Computed values

InGaSe2 (Pmma)
functional: rVV10
shear modulus (Hill average): 13.16 GPa
Young's modulus (Hill average): 34.24 GPa
Poisson's ratio (Hill average): 0.301

FeSc2Si2 (No. 71)
functional: MACE-MPA-0 (machine-learned potential)
volume: 16.0 Å³/atom

Y6In3O2 (No. 139)
functional: MACE-MPA-0 (machine-learned potential)
elastic constant C44: 23.02 GPa
Poisson's ratio (Hill average): 0.277
longitudinal speed of sound in a polycrystal: 4.169 km/s
transverse speed of sound in a polycrystal: 2.316 km/s
elastic Debye temperature: 263.4 K

hafnium(IV) nitride (11-20) surface (No. 166), film 5.1 angstroms in thickness
functional: r2SCAN+D3(BJ)
electron affinity: 2.47 eV

Mn2CoPtNi8 (No. 10), neutral B_{i}, cell size N_atoms = 24
functional: r2SCAN
density of states within about 0.4 eV of the Fermi level: 0.783 states/eV per atom
spin polarisation near the Fermi level: -45.72 %
net spin moment of the cell: 28.09 μB
largest spin moment on one atom: 3.571 μB

SrGeBr4 (No. 5), Ga_{Ge}, 1 of 6 replaced
functional: HSE06
calculated widest gap near the Fermi level: 1.465 eV
calculated gap between filled and empty levels: 1.375 eV
net spin moment of the cell: 1 μB
largest spin moment on one atom: 0.349 μB

A15 Ti3Au, Er_{Ti}, 1 of 24 replaced
functional: PBEsol+U
density of states within about 0.4 eV of the Fermi level: 1.216 states/eV per atom
spin polarisation near the Fermi level: -5.90 %
net spin moment of the cell: 2.557 μB
largest spin moment on one atom: 2.365 μB

MgLa2Ir4Si3 (No. 21), Ni_{Ir} (site 2 of 3), 1 of 12 replaced
functional: PBEsol
density of states within about 0.4 eV of the Fermi level: 0.574 states/eV per atom